Simulation summary

compound  case  method  remark  result
Ca-doped BaZrO$_{3}$ perovskite (4 Ca replacing Ba per 8 f.u.)  one quasi-random supercell, stress: none, space group: Pm, pseudocubic axes: a ≤ b ≤ c  PBEsol on r²SCAN+rVV10 geometries  not checked against measurements  average zirconium Born charge along a 5.97 e; average Born dynamical charge of Zr along b 5.85 e; mean zirconium Born dynamical charge along c 5.97 e; average oxygen Born charge along a -2.86 e; average Born dynamical charge of O along b -2.81 e; mean oxygen Born dynamical charge along c -2.88 e
Zr-doped BaTiO$_{3}$ perovskite (4 Zr replacing Ti per 8 f.u.)  disorder modeled by one SQS, zero external stress, Cc space group, a ≤ b ≤ c in pseudocubic notation  PBEsol on r²SCAN+rVV10 geometries  not checked against measurements  average zirconium Born charge along a 6.44 e; average Born dynamical charge of Zr along b 6.38 e; mean zirconium Born dynamical charge along c 6.38 e; average oxygen Born charge along a -2.97 e; average Born dynamical charge of O along b -2.94 e; mean oxygen Born dynamical charge along c -2.94 e
perovskite-type SrTiO$_{3}$/CaZrO$_{3}$ superlattice with (110) interfaces  1 and 1 cation planes in turn, stress-free, space group Ccc2, pseudocubic axes a ≤ b  PBEsol on r²SCAN+rVV10 geometries  not checked against measurements  average zirconium Born charge along a 6.18 e; average Born dynamical charge of Zr along b 6.18 e; mean zirconium Born dynamical charge along c 5.79 e; average titanium Born charge along a 5.87 e; average Born dynamical charge of Ti along b 5.87 e; mean titanium Born dynamical charge along c 4.78 e